Simulation summary

Ni$_{4}$Pd$_{2}$FeMn in P4/mmm by LDA → DOS within ~0.2 eV of E$_{F}$ 0.757 states/eV per atom, spin polarization near the Fermi level -35.59 %, maximum site-projected spin moment 3.302 μB
NiVGe in P$\bar{6}$m2 by BEEF-vdW → DOS within ~0.2 eV of E$_{F}$ 1.077 states/eV per atom, mean carrier speed at the Fermi energy 1.802 10⁵ m/s